Calculated properties

r²SCAN gives SnTl3K3O8 (space group R-3m) an E_form of -1.32 eV per atom. r²SCAN gives La2InSn2 (space group P4/mbm) an E_form of -0.79 eV per atom. r²SCAN gives GaMn6CaGe5 (space group P-6m2) an E_form of -0.24 eV per atom. r2SCAN+rVV10 predicts that InNaTeSe (space group Cc) has an E_form of -0.84 eV per atom.